1. Pb2SSe, sheet: PBE (remark: doubtful) electron effective mass 0.14 m_e